First-principles data

[PBEsol] rhombohedral Pd2BaGe (R-3m, no. 166): ΔEf = -0.65 eV per atom
[HSE06] InSe, (001) film, about 9 Å thick, with Ga for the outermost In: E_vac − EF = 4.39 eV
[PBEsol] orthorhombic AuRbCsP (Ama2, no. 40): volume per atom = 31.9 Å³/atom
[r²SCAN] trigonal ordered In0.5Ga0.5P (P3m1, no. 156), V(P)× defect (next to 3 Ga and 1 In), 36-atom cell: avg. 1NN radial relaxation around the defect (+ outward, − inward) = -0.128 Å, largest host-atom relaxation distance = 0.783 Å
[r²SCAN] rhombohedral CoInF6 (R-3, no. 148) (remark: doubtful: the cells may differ in a second way, such as a distortion that only some of them made, so their differences needn't come from the stated change): density of states within about 0.4 eV of the Fermi energy = 0.347 states/eV per atom
[HSE06] rhombohedral TaLaBa2O6 (R-3, no. 148), Sr(La) defect, 1 in 4 (remark: doubtful: it includes the strain energy of another functional's geometry): ΔE_sub = 4.77 eV
[HSE06] InSbSe3, V(Sb)× defect in a sheet, 20-atom cell (remark: doubtful): E_vac − EF = 5.98 eV
[HSE06] rhombohedral ZnCaSbH(11-20) slab (R-3m, no. 166), 10.8 Å film: geometric slab thickness excluding atomic radii = 9.271 Å, shortest nearest-neighbor distance = 1.672 Å
[LAK] wolframite-type WMgO4(001) slab (P2/c, no. 13), 7.4 Å film: electron affinity (EA) = 3.97 eV
[r²SCAN] triclinic Sn2Cu4Te5S (P1, no. 1): calculated band gap = 0.00 eV
[r²SCAN] TiCoAgAl (P4mm), neutral Al-on-Ag antisite, 32-atom cell: avg. 1NN radial relaxation around the defect (+ outward, − inward) = 0.004 Å, largest host-atom relaxation distance = 0.068 Å
[HISS] monoclinic Zn2SrCs2S4(010) slab (C2/m, no. 12), 8.1 Å film: calculated band gap = 2.90 eV
[SevenNet-l3i5 (machine-learned potential)] orthorhombic CdPb2S3 (Immm, no. 71) (remark: without LO-TO splitting): highest-frequency Γ mode without LO–TO splitting = 217 cm^-1
[PET-MAD-S 1.6 (machine-learned potential)] tetragonal Ta2TiHfGe2 (I4mm, no. 107), Nb(Ta) defect, 1 in 10: ΔE_sub = -0.21 eV
[r2SCAN+rVV10] cubic RhZrAs(110) slab (F-43m, no. 216), 8.5 Å film: electron affinity (EA) = 3.76 eV
[HSE06] rhombohedral TaLi7O6 (R3, no. 146), Cu(Li) defect (site 1 of 3), 1 in 28 (remark: doubtful: it includes the strain energy of another functional's geometry): ΔE_sub = 3.42 eV
[LDA] cubic In2PtLi (Fm-3m, no. 225), V(Li)× defect, 32-atom cell: density of states within about 0.4 eV of the Fermi energy = 0.259 states/eV per atom
[r2SCAN+SOC] rhombohedral Ag4Pt3 (R3, no. 146): density of states within about 0.4 eV of the Fermi energy = 0.579 states/eV per atom
[MACE-MPA-0 (machine-learned potential)] monoclinic Zr8CO3 (C2/m, no. 12), V(Zr)× defect (site 2 of 3), 36-atom cell, from the pure elements: formation enthalpy = 2.10 eV
[HSE06] monoclinic AlGa4In3Sb8 (Pm, no. 6), Sn(In) defect (site 1 of 3), 1 in 6: calculated largest gap near EF = 0.315 eV, calculated HOMO-LUMO gap = 0.000 eV
[r2SCAN+D3(BJ)] γ-GaSe (R3m, no. 160), Cr(Se) defect (site 1 of 2), 1 in 14: total spin magnetic moment of the cell = 4 Bohr magnetons, largest atomic spin magnetic moment = 3.947 Bohr magnetons
[r²SCAN] Sc2VInN (P4/mmm): density of states within about 0.4 eV of the Fermi energy = 0.539 states/eV per atom, spin polarization P close to the Fermi level = 15.99 %, largest atomic spin magnetic moment = 1.657 Bohr magnetons
[HSE06] RuRhCoAl (P3m1), neutral Al-on-Rh antisite, 36-atom cell (remark: doubtful): total spin magnetic moment of the cell = 27.25 Bohr magnetons
[rVV10] monoclinic ordered Zr0.5Ti0.5Te2 (P2/m, no. 10), Sc(Zr) defect, 1 in 4: density of states within about 0.4 eV of the Fermi energy = 0.415 states/eV per atom
[PET-OMat-S (machine-learned potential)] tetragonal Ga4PAs2Sb (I-4, no. 82): Hill-averaged shear modulus GH = 38.24 GPa, VRH-averaged elastic modulus E = 93.98 GPa, elastic stiffness c11 = 94.51 GPa, elastic stiffness c12 = 40.25 GPa, elastic stiffness c13 = 39.40 GPa, elastic stiffness c33 = 93.04 GPa
[PBEsol] orthorhombic Co6Fe4MnGe (Imm2, no. 44): density of states within about 0.4 eV of the Fermi energy = 0.764 states/eV per atom, spin polarization P close to the Fermi level = -40.77 %, largest atomic spin magnetic moment = 3.081 Bohr magnetons, Mn5Co6Ge–Fe5Co6Ge mixing energy (Immm endmembers as reference) = 1.089 meV atom⁻¹
[HSEsol] hexagonal Co3Ru3Mo2 (P-6m2, no. 187): density of states within about 0.4 eV of the Fermi energy = 0.485 states/eV per atom
[MACE-MPA-0 (machine-learned potential)] monoclinic HfGe2Si3N8 (C2/m, no. 12), Ge(Si)× defect (4-fold site), 56-atom cell, from the pure elements: formation enthalpy = 1.74 eV
[HSE06] orthorhombic Pb5SSe2Te2 (Immm, no. 71): volume per atom = 30.9 Å³/atom
[HSE06] tetragonal PdRh2Si2 (P4/mbm, no. 127), V(Pd)× defect, 30-atom cell: density of states within about 0.4 eV of the Fermi energy = 0.283 states/eV per atom
[r²SCAN] monoclinic BeMg3Ge4P8 (C2, no. 5): conduction-band effective mass = 0.30 m0
[HISS] rhombohedral GaZnAu4Sc2(11-20) slab (R-3m, no. 166), 4.6 Å film: density of states within about 0.2 eV of the Fermi energy = 0.455 states/eV per atom